[DFT (r2SCAN)] non-crystalline InGaZnO4, O atom (bonded to 2 Ga and 2 Zn at 1.86 to 2.15 Å), defect-free, quenched sample 1 (remark: such values missed their lab check; a learned potential made the glass): ¹⁷O NMR quadrupolar coupling parameter C_Q = -3.17 MHz, quadrupolar asymmetry = 0.67